DFT results

According to r²SCAN+rVV10, polar orthorhombic (Pca21) HfO2 ((101) film at -2% biaxial strain, uniform polarization reversal with oxygen crossing the cation planes, through Pbcm) (remark: this method missed its lab check; real films switch at far lower fields) has an intrinsic coercive field from the maximum slope of the switching path, forward of 15.7 MV/cm and a backward intrinsic coercive field (maximum-slope estimate from the switching path) of 15.8 MV/cm. According to DFT-PBEsol, polar orthorhombic (space group No. 29) ZrO₂ with Sn on 6.25% of cation sites and uncompensated V_O on 1.56% of the O sublattice (stress-free, one quasi-random Zr30Sn2O63 cell, uniform polarization reversal with oxygen crossing the cation planes, through Pbcm) (remark: the same calculation in r2SCAN+rVV10 missed its lab check; real films switch at far lower fields) has an intrinsic coercive field from the maximum slope of the switching path, forward of 13.6 MV/cm and a backward intrinsic coercive field (maximum-slope estimate from the switching path) of 13.0 MV/cm. At the DFT-PBEsol level, hexagonal wurtzite GaN ((0001) film at 0% biaxial strain, uniform polarization reversal through the layered hexagonal structure) (remark: the same calculation in r2SCAN+rVV10 missed its lab check; real films switch at far lower fields) shows an intrinsic coercive field from the maximum slope of the switching path, forward of 45.1 MV/cm and a backward intrinsic coercive field (maximum-slope estimate from the switching path) of 45.1 MV/cm. At the DFT (LDA) level, polar orthorhombic (Pca21) HfO₂ with Ba on 3.12% of the cation sites and compensating vacancies on 1.56% of the O sites ((111) film at -1% biaxial strain, one quasi-random Hf31BaO63 cell, uniform polarization reversal with oxygen crossing the cation planes, through Pbcm) (remark: the same calculation in r2SCAN+rVV10 missed its lab check; real films switch at far lower fields) shows an intrinsic coercive field from the maximum slope of the switching path, forward of 20.0 MV/cm and a backward intrinsic coercive field (maximum-slope estimate from the switching path) of 22.6 MV/cm. At the DFT-PBEsol level, polar orthorhombic (Pca21) ZrO2 with Si on 6.25% of the cation sites and uncompensated vacancies on 1.56% of the O sites (stress-free, one quasi-random Zr30Si2O63 cell, uniform polarization reversal with the polar and spacer layers swapping roles) (remark: the same calculation in r2SCAN+rVV10 missed its lab check; real films switch at far lower fields) shows an intrinsic coercive field from the maximum slope of the switching path, forward of 15.3 MV/cm and a backward intrinsic coercive field (maximum-slope estimate from the switching path) of 5.1 MV/cm. At the r²SCAN+rVV10 level, In-doped wurtzite AlN with In on 8.33% of cation sites ((0001) film at +3% biaxial strain, one quasi-random Al44In4N48 cell, uniform polarization reversal through the layered hexagonal structure) (remark: this method missed its lab check; real films switch at far lower fields) shows an intrinsic coercive field from the maximum slope of the switching path, forward of 26.8 MV/cm and a backward intrinsic coercive field (maximum-slope estimate from the switching path) of 26.7 MV/cm. According to r²SCAN+rVV10, polar orthorhombic (Pca21) HfO2 with Fe on 6.25% of the cation sites and compensating vacancies on 1.56% of the O sites (stress-free, one quasi-random Hf30Fe2O63 cell, uniform polarization reversal with the polar and spacer layers swapping roles) (remark: this method missed its lab check; another path to the same state is lower; real films switch at far lower fields) has an intrinsic coercive field from the maximum slope of the switching path, forward of 15.6 MV/cm and a backward intrinsic coercive field (maximum-slope estimate from the switching path) of 13.5 MV/cm. According to DFT (LDA), polar orthorhombic (Pca21) ZrO2 with Mn on 6.25% of the cation sites and compensating vacancies on 3.12% of the O sites (stress-free, one quasi-random Zr30Mn2O62 cell, uniform polarization reversal with oxygen crossing the cation planes, through Pbcm) (remark: the same calculation in r2SCAN+rVV10 missed its lab check; real films switch at far lower fields) has an intrinsic coercive field from the maximum slope of the switching path, forward of 14.0 MV/cm and a backward intrinsic coercive field (maximum-slope estimate from the switching path) of 14.0 MV/cm. At the DFT-PBEsol level, polar o-Hf₀.₅Zr₀.₅O₂ with 3.12% of the cations replaced by Ti (stress-free, one quasi-random Zr16Hf15TiO64 cell, uniform polarization reversal through the tetragonal structure) (remark: the same calculation in r2SCAN+rVV10 missed its lab check; real films switch at far lower fields) shows an intrinsic coercive field from the maximum slope of the switching path, forward of 13.4 MV/cm and a backward intrinsic coercive field (maximum-slope estimate from the switching path) of 13.0 MV/cm. At the DFT-r2SCAN level, ZrO₂:(Sc,F) in the polar Pca2₁ phase, 3.12% cation-site Sc and 1.56% anion-site F (stress-free, one quasi-random Zr31ScO63F cell, uniform polarization reversal through the tetragonal structure) (remark: the same calculation in r2SCAN+rVV10 missed its lab check; real films switch at far lower fields) shows an intrinsic coercive field from the maximum slope of the switching path, forward of 11.0 MV/cm and a backward intrinsic coercive field (maximum-slope estimate from the switching path) of 10.0 MV/cm. At the r²SCAN+rVV10 level, La-doped wurtzite AlN with La on 25% of cation sites (stress-free, one quasi-random Al36La12N48 cell, uniform polarization reversal through the layered hexagonal structure) (remark: this method missed its lab check; real films switch at far lower fields) shows an intrinsic coercive field from the maximum slope of the switching path, forward of 36.3 MV/cm and a backward intrinsic coercive field (maximum-slope estimate from the switching path) of 29.2 MV/cm. According to DFT-r2SCAN, polar orthorhombic Hf₀.₅Zr₀.₅O₂ (space group Pca2_1) with 6.25% of the cations replaced by Ca and 12.5% by Nb (stress-free, one quasi-random Hf13Zr13Nb4Ca2O64 cell, uniform polarization reversal through the tetragonal structure) (remark: the same calculation in r2SCAN+rVV10 missed its lab check; the tetragonal structure is no minimum here, so the path may pass by others; real films switch at far lower fields) has an intrinsic coercive field from the maximum slope of the switching path, forward of 9.6 MV/cm and a backward intrinsic coercive field (maximum-slope estimate from the switching path) of 12.1 MV/cm. At the r²SCAN+rVV10 level, Er-doped wurtzite AlN with Er on 41.7% of cation sites (stress-free, one quasi-random Al28Er20N48 cell, uniform polarization reversal through the layered hexagonal structure) (remark: this method missed its lab check; real films switch at far lower fields) shows an intrinsic coercive field from the maximum slope of the switching path, forward of 15.4 MV/cm and a backward intrinsic coercive field (maximum-slope estimate from the switching path) of 18.3 MV/cm. At the DFT-r2SCAN level, HfO₂ in the polar orthorhombic phase (space group Pca2_1, No. 29) with uncompensated V_O on 1.56% of O sites (stress-free, Hf32O63 cell, uniform polarization reversal with the polar and spacer layers swapping roles) (remark: the same calculation in r2SCAN+rVV10 missed its lab check; another path to the same state is lower; real films switch at far lower fields) shows an intrinsic coercive field from the maximum slope of the switching path, forward of 18.3 MV/cm and a backward intrinsic coercive field (maximum-slope estimate from the switching path) of 14.3 MV/cm. At the DFT (LDA) level, polar o-Hf₀.₅Zr₀.₅O₂ with 6.25% of the cations replaced by Ge ((001) film at +1% biaxial strain, one quasi-random Hf15Zr15Ge2O64 cell, uniform polarization reversal with oxygen crossing the cation planes, through Pbcm) (remark: the same calculation in r2SCAN+rVV10 missed its lab check; real films switch at far lower fields) shows an intrinsic coercive field from the maximum slope of the switching path, forward of 18.6 MV/cm and a backward intrinsic coercive field (maximum-slope estimate from the switching path) of 18.5 MV/cm. At the DFT-PBEsol level, wurtzite-structure AlN containing 8.33 at.% calcium and 8.33 at.% zirconium relative to total cations (stress-free, one quasi-random Al40Ca4Zr4N48 cell, uniform polarization reversal through the layered hexagonal structure) (remark: the same calculation in r2SCAN+rVV10 missed its lab check; real films switch at far lower fields) shows an intrinsic coercive field from the maximum slope of the switching path, forward of 20.0 MV/cm and a backward intrinsic coercive field (maximum-slope estimate from the switching path) of 18.3 MV/cm. According to r²SCAN+rVV10, polar o-Hf₀.₅Zr₀.₅O₂ with 6.25% of the cations replaced by Ce ((001) film at 0% biaxial strain, one quasi-random Hf15Zr15Ce2O64 cell, uniform polarization reversal with the polar and spacer layers swapping roles) (remark: this method missed its lab check; real films switch at far lower fields) has an intrinsic coercive field from the maximum slope of the switching path, forward of 12.3 MV/cm and a backward intrinsic coercive field (maximum-slope estimate from the switching path) of 12.2 MV/cm. According to DFT-r2SCAN, polar orthorhombic HfO₂ (space group Pca2_1) with 3.12% of the cations replaced by Lu and 3.12% by Ta (stress-free, one quasi-random Hf30LuTaO64 cell, uniform polarization reversal with the polar and spacer layers swapping roles) (remark: the same calculation in r2SCAN+rVV10 missed its lab check; another path to the same state is lower; real films switch at far lower fields) has an intrinsic coercive field from the maximum slope of the switching path, forward of 18.6 MV/cm and a backward intrinsic coercive field (maximum-slope estimate from the switching path) of 17.6 MV/cm. At the DFT-r2SCAN level, polar orthorhombic (Pca21) ZrO2 with Ce on 6.25% of the cation sites ((001) film at -3% biaxial strain, one quasi-random Zr30Ce2O64 cell, uniform polarization reversal with oxygen crossing the cation planes, through Pbcm) (remark: the same calculation in r2SCAN+rVV10 missed its lab check; real films switch at far lower fields) shows an intrinsic coercive field from the maximum slope of the switching path, forward of 15.0 MV/cm and a backward intrinsic coercive field (maximum-slope estimate from the switching path) of 14.9 MV/cm. According to DFT-PBEsol, polar orthorhombic (Pca21) HfO₂ with Sr on 3.12% of the cation sites and compensating vacancies on 1.56% of the O sites ((111) film at +2% biaxial strain, one quasi-random Hf31SrO63 cell, uniform polarization reversal with the polar and spacer layers swapping roles) (remark: the same calculation in r2SCAN+rVV10 missed its lab check; another path to the same state is lower; real films switch at far lower fields) has an intrinsic coercive field from the maximum slope of the switching path, forward of 12.6 MV/cm and a backward intrinsic coercive field (maximum-slope estimate from the switching path) of 12.9 MV/cm. According to DFT-PBEsol, polar orthorhombic (Pca21) ZrO2 with Sn on 3.12% of the cation sites and uncompensated vacancies on 1.56% of the O sites (stress-free, one quasi-random Zr31SnO63 cell, uniform polarization reversal through the tetragonal structure) (remark: the same calculation in r2SCAN+rVV10 missed its lab check; real films switch at far lower fields) has an intrinsic coercive field from the maximum slope of the switching path, forward of 8.6 MV/cm and a backward intrinsic coercive field (maximum-slope estimate from the switching path) of 4.8 MV/cm. At the DFT-PBEsol level, polar orthorhombic (Pca21) HfO2 with Al on 6.25% of the cation sites and compensating vacancies on 1.56% of the O sites ((111) film at -2% biaxial strain, one quasi-random Hf30Al2O63 cell, uniform polarization reversal with oxygen crossing the cation planes, through Pbcm) (remark: the same calculation in r2SCAN+rVV10 missed its lab check; the polar phase is strongly distorted; real films switch at far lower fields) shows an intrinsic coercive field from the maximum slope of the switching path, forward of 18.5 MV/cm and a backward intrinsic coercive field (maximum-slope estimate from the switching path) of 14.9 MV/cm. At the r²SCAN+rVV10 level, polar orthorhombic (Pca21) HfO2 with Gd on 3.12% of the cation sites and F on 1.56% of the anion sites (stress-free, one quasi-random Hf31GdO63F cell, uniform polarization reversal with the polar and spacer layers swapping roles) (remark: this method missed its lab check; another path to the same state is lower; real films switch at far lower fields) shows an intrinsic coercive field from the maximum slope of the switching path, forward of 17.2 MV/cm and a backward intrinsic coercive field (maximum-slope estimate from the switching path) of 15.4 MV/cm. According to DFT-r2SCAN, polar orthorhombic (Pca21) ZrO2 ((001) film at -2% biaxial strain, uniform polarization reversal with the polar and spacer layers swapping roles) (remark: the same calculation in r2SCAN+rVV10 missed its lab check; real films switch at far lower fields) has an intrinsic coercive field from the maximum slope of the switching path, forward of 11.7 MV/cm and a backward intrinsic coercive field (maximum-slope estimate from the switching path) of 11.6 MV/cm.